Within DFT (r2SCAN), the H-H pair (interstitial H) in Cu [Fm-3m] (108-site supercell, 5.07 Å apart, sharing no host neighbours, each H beside 6 Cu) (remark: not checked against measurements) is found to have a binding energy (positive for attraction) of -0.015 eV.

Within a collision-limit estimate on ωB97M(2)//PBE0-D3(BJ) with Lindemann falloff, the gas-phase reaction Hf(N(CH3)2)3Cp → Hf(N(CH3)2)2(CH3N)Cp + CH3 (remark: not checked against measurements) is found to have a log10 of the upper-bound rate coefficient in s⁻¹ (300 °C, 100 Pa N2 buffer gas) of -12.1.

Within HSE06 on r2SCAN geometries, a Ga atom (bonded to 4 O at 1.83 to 1.94 Å) in amorphous Ga2O3 (defect-free, quenched sample 3) (remark: such values missed their lab check; a learned potential made the glass) is found to have a NQCC C_Q for Ga-71 of 21.4 MHz.

Within optB88-vdW//r2SCAN+rVV10, the reaction RuO4 → RuO3* + O* on native-oxide model for ruthenium consisting of a disordered RuO2 layer on Ru(0001) with 3.8 OH per square nanometre (1.57 nm² cell) (remark: r2SCAN+rVV10 missed its lab check on barriers; a structure isn't fully relaxed; includes a rearrangement of the surface; its electronic state is in doubt; one patch of a glass that a learned potential made) is found to have an activation barrier from the adsorbed state of 0.63 eV.

Pt2Al [Pnma, no. 62] (r2SCAN structure, axes b < a < c) was studied in LAK + Boltzmann transport with a constant mean free path (remark: the same calculation in r2SCAN missed its lab check; a component's sign depends on the scattering that is assumed), where its low-field Hall coefficient R0 for H ∥ a at T = 295 K equals 1.38 ×10⁻¹⁰ m³/C, its ordinary Hall coefficient for B ∥ b and ωcτ ≪ 1 at 295 K (RH < 0 for electrons) equals 2.70 ×10⁻¹⁰ m³/C, its normal Hall coefficient at 295 K in a weak magnetic field parallel to c (negative for n-type conduction) equals -0.460 ×10⁻¹⁰ m³/C and its low-field ordinary Hall constant at 295 K, averaged over field directions (positive if hole-like) equals 1.21 ×10⁻¹⁰ m³/C.

Within ωB97X-D3(BJ), gaseous MgCl(OEt) (name: chloro(ethoxo)magnesium) is found to have a net Hirshfeld charge on the Mg atom of 0.76 e, a net Hirshfeld charge on the Cl atom of -0.36 e and an ethoxide ligand charge (Hirshfeld) of -0.39 e.

Within r2SCAN + Boltzmann transport, (111)-oriented fluorite-phase NiSi2, terminated by Si, with nitrogen deposited at random positions (7.3 at./nm²) and annealed (mean of 2 samples, cut with its top layer 0.78 Å above the next (Ni) layer, 151 Å² surface cell) (remark: this method missed its lab check on pure metals) is found to have a 1 - p (0 for a specular surface) of 0.715 and a thickness-normalized surface resistivity contribution, Δρ·t per surface, thick film of 21.68 μΩ cm nm.

the elementary step CH2CHCHCH2O* + O* → CH2CHCCH2O* + OH* on Ru(10-11) was studied in r2SCAN+rVV10//rev-vdW-DF2 (remark: the same calculation in rev-vdW-DF2 missed its lab check), where its activation barrier from reactants adsorbed at infinite separation equals 1.32 eV.

Within HSE06-D3(BJ)//r2SCAN+rVV10, bis(ethylcyclopentadienyl)ruthenium adsorbed on a full inhibitor layer of 2,2,6,6-tetramethyl-3,5-heptanedione (enol) (bound by Hthd + OH* → C11H19O2* + H2O; 1.4 per nm²), less one molecule per cell, on a-SiO2 with an OH site density of 4.1 sites/nm² (1.45 nm² cell) (remark: not checked against measurements; one patch of a glass that a learned potential made; the slab has a lower form) is found to have a molecular adsorption energy (negative if bound) of -1.08 eV.

Within LAK on r2SCAN geometries, an O atom (bonded to 2 In and 1 Ga at 1.81 to 2.32 Å) in amorphous InGaZnO4 (defect-free, quenched sample 5) (remark: such values missed their lab check; a learned potential made the glass) is found to have a ¹⁷O NMR quadrupolar coupling parameter C_Q of -4.46 MHz.

The reaction O-H* + BuCN → O-(BuCN·H)* (BuCN = pentanenitrile) on a-Al2O3 with an OH site density of 7.2 sites/nm² (1.11 nm² cell) was studied in r2SCAN+rVV10 (remark: one patch of a glass that a learned potential made; the slab has a lower form), where its qB(reacting C, TS) from Bader charge analysis equals 1.07 e and its qB(reacting N, TS) from Bader charge analysis equals -1.41 e.

Within r2SCAN+rVV10, a 2-atom Pt cluster on bare Si(100), with buckled dimers (p(2×2)) (lowest form found, including any reaction with the surface) (remark: it reacts with the surface, and a lower structure may well be missing) is found to have a shortest Pt-Pt distance in the cluster of 2.55 angstrom, a distance to the nearest surface Si atom of 2.36 angstrom, a sum of the Bader charges of the cluster atoms of -2.23 e, a Hirshfeld net spin population N↑ − N↓ of the cluster of 0.0 μ_B and an energy to detach the cluster from the support with its shape held frozen (positive if bound) of 8.67 eV.

atomic Cl adsorbed on bare cubic TaN(100), distorted (coverage 0.65 per nm²) was studied in r2SCAN+rVV10 (remark: the thin slab distorts; the surface is metastable, as it has a lower form), where its energy cost of deforming the surface to its adsorbed geometry equals 0.31 eV, its interaction energy between the deformed adsorbate and the deformed surface equals -4.87 eV, its change in nonlocal dispersion energy on adsorption equals -0.14 eV, its change in zero-point energy upon adsorption equals 0.03 eV and its highest harmonic wavenumber of the adsorbate equals 307 cm^-1.

cyclo[CH2CH2CH2CH2CH] adsorbed on Mo/N-terminated β-Mo2N(001) was studied in r2SCAN+rVV10//rev-vdW-DF2 (remark: the same calculation in rev-vdW-DF2 missed its lab check), where its reaction energy of formation from gaseous CH4 and gaseous H2 equals 3.40 eV.

An O atom (bonded to 3 In and 1 Ga; 3.86 Å from the defect) at an O vacancy (charge +2; the missing O was bonded to 4 In; nearest metals In at 2.4 Å, In at 2.6 Å, In at 2.6 Å, In at 2.7 Å and Ga at 3.8 Å) in amorphous phase of In-Ga-Zn-O with 3:2:1 cation stoichiometry was studied in LAK on r2SCAN geometries (remark: such values missed their lab check; a learned potential made the glass), where its ¹⁷O NMR quadrupolar coupling parameter C_Q equals -2.56 MHz.

the reaction CH2NH2* → CH2* + NH2* on Mo/Si-terminated tetragonal MoSi2(110) was studied in rev-vdW-DF2 (remark: not checked against measurements), where its reaction energy at infinite separation of the adsorbed species equals -0.72 eV.

Ruddlesden-Popper Ba2TiO4 (stress-free, space group I4/mmm, the ideal Ruddlesden-Popper cell's axes a ≤ b) was studied in DFT (LDA) (remark: the same calculation in PBEsol on the r2SCAN+rVV10 structure missed its lab check; functionals give different space groups), where its optical dielectric constant along the a axis equals 5.37, its ε∞ along b equals 5.37 and its ε∞ (E ∥ c) equals 5.07.

Within CCSD(T) with measured sublimation enthalpies, the reaction Ir(EtCp)(chd)(g) + 9/2 CH3CH(CH3)OH(g) → Ir(s) + 9/2 CH3C(CH3)O(g) + 13/2 C2H4(g) (chd: 1,3-cyclohexadiene) is found to have a reaction enthalpy at 298 K of 4.40 eV.

AlMe3 adsorbed on Si0.5Ge0.5(100), with OH on each dimer's Si and H on its Ge, on alternate sides of the row (coverage 0.82 per nm², intact) was studied in RPA+rSE@PBEsol//r2SCAN+rVV10 (remark: not checked against measurements; one random arrangement of the alloy; counts from the monomer, though the vapour can be largely dimers; at best metastable, as a reacted form is lower in r2SCAN+rVV10), where its energy of adsorption, negative when adsorption is favorable equals -1.39 eV.

Zr5Sn3S [P63/mcm, no. 193] (r2SCAN structure) was studied in LAK, where its vF (Fermi-surface average) equals 3.91 ×10⁵ m/s.

A C atom (bonded to 2 O, and to Ru of the surface) of intact adsorbed CO2 on pristine RuAl(110) (coverage 1.00 per nm²) was studied in PBEsol ΔSCF on r2SCAN+rVV10 geometries (remark: its lab check passed, but had no case like this), where its C 1s core-electron binding energy (CEBE) from EF on a scale anchored to one measured line equals 287.02 eV.

dissociative electron attachment to gas-phase FeI2(CO) yielding I⁻ and FeI(CO) was studied in PBE0-D3(BJ)//ωB97X-D3(BJ) (remark: not checked against measurements), where its thermochemical threshold at 0 K equals -0.75 eV.

The reaction Ga* + 3 F* + SiCl4(g) → Ga vacancy + GaF2Cl(g) + SiFCl3(g) at a top Ga atom (originally bonded to 5 F) on GaF3(01-12) at its fivefold site (2.01 nm² cell) was studied in HSE06-D3(BJ)//r2SCAN+rVV10 (remark: r2SCAN+rVV10 missed its lab check on which materials etch), where its overall ΔE per removed atom equals 3.32 eV.

The reaction O-H* + MoO2Cl2 → O-MoO2Cl* + HCl on hydroxylated m-ZrO2(-111) with 4.5 bridging OH/nm² (1.33 nm² cell) was studied in r2SCAN+rVV10 (remark: the saddle covers only part of the step), where its H–Cl separation at the saddle point for the bond that forms equals 2.21 angstrom, its Mo–O separation at the saddle point for the bond that forms equals 2.03 angstrom, its dTS(O–H) of the bond cleaved in the reaction equals 0.98 angstrom, its dTS(Mo–Cl) of the bond cleaved in the reaction equals 3.49 angstrom, its lower bound on the imaginary frequency of the transition state equals 82 cm^-1 and its ΔZPE‡ relative to the separated reactants equals 0.03 eV.